First-principles data

Compound; Space group; System; Functional; Result
C; Fd-3m; interstitial Mg, neutral; r2SCAN meta-GGA; "on-site force constant of Mg (softest direction) 33.9 eV/Å²; on-site force constant of Mg (intermediate direction) 42.7 eV/Å²; on-site force constant of Mg (stiffest direction) 80.3 eV/Å²"
wurtzite GaN; P63mc; Mg on Ga's site, charge -1; r2SCAN meta-GGA; "on-site force constant of Mg (softest direction) 13.0 eV/Å²; on-site force constant of Mg (intermediate direction) 14.4 eV/Å²; on-site force constant of Mg (stiffest direction) 14.4 eV/Å²"
AsIn; -; Mg_In center, q = -1; HSE06 hybrid DFT; on-site force constant of Mg (in any direction) 6.0 eV/Å²
monoclinic ZrO2; P21/c; Mg on Zr's site, charge -2; DFT (PBEsol); "on-site force constant of Mg (softest direction) 5.9 eV/Å²; on-site force constant of Mg (intermediate direction) 7.1 eV/Å²; on-site force constant of Mg (stiffest direction) 8.6 eV/Å²"
zinc-blende AlP; F-43m; Mg on Al's site, charge -1; r2SCAN meta-GGA; on-site force constant of Mg (in any direction) 7.8 eV/Å²
4H-SiC; P63mc; interstitial Mg, 4H polytype, charge +2; r2SCAN meta-GGA; "on-site force constant of Mg (softest direction) 17.6 eV/Å²; on-site force constant of Mg (intermediate direction) 25.8 eV/Å²; on-site force constant of Mg (stiffest direction) 25.8 eV/Å²"